DFT results

crystal, symmetry, method, modulus of rigidity (G) [GPa], elastic modulus [GPa], ν, crystal density [g/cc], bulk modulus [GPa], universal anisotropy index A^U
AgSnAsS4, Imma, r2SCAN, 21.7, 58.9, 0.36, 4.60, 68.5, 0.72